Simulation summary

## Ni₇Al₁₆SnO₃₂ (space group Cm)
r²SCAN+U results
total magnetic moment per atom: 0.0 μ_B/atom

## TiGe2 (space group P6222)
r²SCAN results
total magnetic moment per atom: 0.0 μ_B/atom

## HoPdGa4 (space group Cmcm)
BEEF-vdW results
remark: 4f moments left out
total magnetic moment per atom: 0.0 μ_B/atom

## Y₃In₂Ga₃O₁₂ garnet
HSE06 results
total magnetic moment per atom: 0.0 μ_B/atom